Calculated properties

glassy Y₂Si₂O₇, reaction Y-O + H2O → Y-OH + H-O of one molecule with one Y-O bond, at one 2.37 Å bond picked as typical, with the attacked Y bonded to 7 O, and the leaving O to 1 Si and 2 Y at angles of 87° and 129° to the bond, in the product | r2SCAN+rVV10 (remark: a learned potential made the glass; other bonds change too; the attacked bond doesn't fully break) | net charge on the attacked Y by Bader partitioning 2.30 e | Bader charge on the leaving O atom -1.43 e | net atomic charge of the molecule's O from Bader analysis -1.36 e | partial charge (Bader) on the transferred H 0.62 e